DFT results

HfSiO4 (#141), vacancy–boron defect pair (V(O)–B(Si)), charge 0, spin 1/2, about Cs symmetry, nucleus: O with 1 B at 1.39 Å and 2 Hf at 2.25 Å, 4.42 Å from the atom with the most spin; PBEsol on HSE06 geometries; ¹⁷O Fermi contact term: -6.87 MHz; anisotropic ¹⁷O hyperfine coupling constant b (A∥ = a + 2b): -3.29 MHz; CQ(¹⁷O): 4.97 MHz; net unpaired spin inside the atomic Voronoi polyhedron: 0.041 electrons